[r2SCAN meta-GGA] LaPdScS3 (P21/m): Sc quadrupolar coupling magnitude = 11.6 MHz, highest-frequency Sc NQR line = 2.39 MHz